DFT results

compound & case & method & remark & result \\
\hline
Sc-doped layered hexagonal AlN (16.7% of cation sites, layers held flat) & film constrained in plane to the (0001) net of the wurtzite phase, equibiaxial strain -3%, alloy modeled by one Al40Sc8N48 SQS & r2SCAN+rVV10 & not checked against measurements & energy relative to the wurtzite film 587.2 meV per formula unit \\
w-ZnO:Mg with Mg at 33.3% of cation sites & film orientation (0001), biaxial strain +2%, one Zn32Mg16O48 SQS, switching path: uniform, via layered hexagonal & HSE06 on r2SCAN+rVV10 geometries & not checked against measurements & switching barrier 135.6 meV per formula unit \\
surface reaction Ta(NH2)Br3* → TaBr3* + NH2* on the N termination of ε-phase TaN(10-11) & - & r2SCAN+rVV10//rev-vdW-DF2 & this method puts whole depositions too far uphill & reaction energy (each species adsorbed separately) -0.57 eV \\
α-cristobalite SiO2(101) with an F coverage of 4.9 nm⁻² & reaction Si* + F* + SiCl4(g) → SiCl* + SiFCl3(g) at a top Si atom (originally bonded to 3 O and 1 F), surface unit cell of 1.63 nm² & rev-vdW-DF2//r2SCAN+rVV10 & not checked against measurements & reaction energy of the ligand's uptake 0.00 eV \\
bare (0001) face of beta-Si3N4 & surface Si atom (bonded to 3 N, and to C of the adsorbate; 0.2 Å below the adsorbate-free surface's top heavy atom; one of 2 alike) beside reacted ZnEt2 (split into C2H5Zn (on N and Si) and C2H5 (on Si)), coverage = 0.67/nm2 & r2SCAN+rVV10 & the surface is metastable, as it has a lower form; other products may be lower & shortest bond length Si-N 1.63 Å; longest bond length Si-N 1.81 Å; bond length Si-C (to the adsorbate) 1.95 Å \\
a Ga dangling bond (backed by three N) near the interface of SiO2 on the polar faces of GaN & 0.7 Å into the GaN from interface 1, the Ga face, (0001), of GaN against SiO2, total charge 0, reaction: among the atoms of Ga• + HF, a step that breaks Ga-O, Ga-F, Ga-O and O-H and forms Ga-F and H-H & DFT (r2SCAN) & one path at one site in one model; a more direct path may be much lower; may include a change elsewhere in the stack; more than one step, with one saddle converged; not checked against measurements & reverse barrier 0.87 eV \\
pyrite-type nickel diarsenide & r2SCAN-optimized geometry & LAK + Boltzmann transport with a constant relaxation time & the same calculation in r2SCAN missed its lab check on Hall coefficients for a constant mean free path & ordinary weak-field Hall coefficient at 295 K (negative if electron-like) 38.7 ×10⁻¹⁰ m³/C \\
gaseous HfF & name: hafnium monofluoride & B2GP-PLYP-D3(BJ)//ωB97X-D3(BJ) & not checked against measurements; includes a large, rough spin-orbit shift; more diffuse functions might bind the anion more; the ion is at best metastable & anion vertical detachment energy 0.10 eV \\